Simulation summary

PBEsol at r²SCAN's lattice run on 4H-SiC (P6_3mc), substitutional vanadium on the silicon site adjacent to substitutional magnesium on the silicon site, 4H polytype, -2 charge state, C1 symmetry finished: average distance between the defect Mg atom and 4 neighboring C atoms = 2.088 Å